DFT results

| compound | space group | functional | remark | ω_max(Γ) [cm^-1] |
|---|---|---|---|---|
| GaBNSb | Pmc2_1, No. 26 | PET-OMat-S (machine-learned potential) | without LO-TO splitting | 1121 |
| ordered Mg2In0.5Ga0.5AsN4 | Pm, No. 6 | GGA-PBEsol | without LO-TO splitting | 771 |